Calculated properties

When a Si vacancy near the interface of pseudomorphic Si on Si0.75Ge0.25(001) (2.1 Å into the Si0.75Ge0.25 from interface 1, at a site bonded to 4 Si) is calculated with hybrid DFT (HSE06) (remark: one site in one model; a nearby site is lower; a lower state of another sort isn't counted; this method missed its lab check), the vertical level above valence band of Si0.75Ge0.25 (charge 0 to -1) is 0.67 eV, the relaxation energy after the vertical transition (charge 0 to -1) is 0.20 eV, the vertical level above valence band of Si0.75Ge0.25 (charge -1 to 0) is 0.37 eV, the relaxation energy after the vertical transition (charge -1 to 0) is 0.11 eV and the mass-weighted displacement ΔQ between the charge states (0/-1) is 3.4 amu^½ Å. When H at an interstitial site near the interface between HfO2/SiO2 and strained Si0.75Ge0.25(001) (in-plane lattice parameter of Si) (0.3 Å into the amorphous SiO2 from interface 4, the lower (001) face of Si0.75Ge0.25 against SiO2, bonded to 1 O at charge +1, bonded to 1 Si at charge -1) is calculated with hybrid DFT (HSE06) (remark: one site in one model; one charge is only metastable; its rebonding leaves an atom further out short of a bond; its depth differs with its charge; this method missed its lab check; includes rebonding), the vertical level above valence band of Si0.75Ge0.25 (charge 0 to +1) is 0.01 eV, the relaxation energy after the vertical transition (charge 0 to +1) is 0.99 eV and the mass-weighted displacement ΔQ between the charge states (+1/0) is 8.4 amu^½ Å.